Calculated properties

Q: What does BLYP+SOC give for MoV₂O₆ (P-31m)?
A: The net spin moment is 0.44 μ_B/atom.

Task: estimate the DFT (PBEsol) result for MnHgTe₂ (P3m1) (at the lattice parameters of HgZnTe₂).
Answer: net spin moment 1.22 μ_B/atom

Task: estimate the GAM result for GdOCl (P4/nmm) (-1.5% uniaxial strain along [001]).
Answer: net spin moment 2.33 μ_B/atom

Q: What does SOGGA give for NbMnSr₂O₆ (Fm-3m) (relaxed from I4/mmm)?
A: The net spin moment is 0.20 μ_B/atom.

Q: What does HSE06 hybrid DFT give for Pb₃Ru₄Mn (I4/mmm)?
A: The net spin moment is 0.00 μ_B/atom.

Task: estimate the r2SCAN meta-GGA result for PtPdFeMg (Pmm2).
Answer: net spin moment 0.93 μ_B/atom

Task: estimate the DFT (PBEsol) result for FeGaCu₂O₄ (P-6m2).
Answer: net spin moment 0.12 μ_B/atom

Q: What does r2SCAN meta-GGA give for D019 Co₃Mo (P6₃/mmc) (uniaxial [1-100] strain of -3%)?
A: The net spin moment is 0.39 μ_B/atom.

Q: What does HSEsol give for CoZrLiSi (F-43m) (at the lattice parameters of LiZrIrSi)?
A: The net spin moment is 0.00 μ_B/atom.

Task: estimate the optB86b-vdW+U+SOC result for AgTmTe₂ (R-3m).
Answer: net spin moment 0.38 μ_B/atom

Q: What does HSE06 hybrid DFT give for MnLaSbO₆ (P312) ((0001) biaxial strain, ε = -1%)?
A: The net spin moment is 0.33 μ_B/atom.

Q: What does optB88-vdW give for β-CrPO4 (Cmcm) (spins alternating (010) planes)?
A: The net spin moment is 0.00 μ_B/atom.

Q: What does optB88-vdW give for NiPbC₂O₆ (R-3m)?
A: The net spin moment is 0.20 μ_B/atom.

Task: estimate the DFT-LDA result for Cu₂Cr₂SbS₆ (C2/m) (↑↑↓).
Answer: net spin moment 0.13 μ_B/atom

Task: estimate the optB88-vdW+U+SOC result for ZnAgGd₂ (P4/mmm) ((001) biaxial strain, ε = -1%).
Answer: net spin moment 3.71 μ_B/atom

Q: What does PBEsol+D3(BJ) give for C₃₂H₂₂CuN₈O₄S₄ (P1) (at p = 2 GPa)?
A: The net spin moment is 0.01 μ_B/atom.